{"formula": "Ba2YBiO6", "sg": "C2/m", "xc": "HSE06", "calculated band gap [eV]": 3.7}
{"formula": "boric oxide (B2O3)", "sg": "Imm2", "expt.": "B2O3 (amorphous): optical gap = 7.2 eV (UV absorption edge)", "xc": "r²SCAN", "calculated band gap [eV]": 7.4}
{"formula": "Ge3Te2", "sg": "P-3m1", "xc": "r2SCAN+rVV10", "calculated band gap [eV]": 0.0}
{"formula": "NaBr2Cl", "sg": "Pnma", "xc": "HSE06", "calculated band gap [eV]": 2.5}
{"formula": "Be2SiP2S", "sg": "I-4m2", "xc": "r²SCAN", "calculated band gap [eV]": 1.7}
{"formula": "Rh2ScTe2Tm", "sg": "P-4m2", "xc": "HSE06", "remark": "4f levels left out", "calculated band gap [eV]": 0.8}
{"formula": "Br4H4IIn4N", "sg": "P-4", "xc": "an optimally tuned hybrid with spin-orbit coupling", "calculated band gap [eV]": 2.5}
{"formula": "BeMgMo3O8", "sg": "P3m1", "xc": "HSE06", "calculated band gap [eV]": 3.1}
{"formula": "Gd3NO3", "sg": "I4_132", "xc": "r²SCAN", "calculated band gap [eV]": 2.3}
{"formula": "CsDyCdTe3", "sg": "Cmcm", "xc": "HSE06", "remark": "4f levels left out", "calculated band gap [eV]": 2.2}
{"formula": "CuTeCl5", "sg": "C2", "xc": "HSE06+D3", "calculated band gap [eV]": 1.7}
{"formula": "Gd3O24Y13", "sg": "P1", "xc": "r²SCAN", "calculated band gap [eV]": 4.4}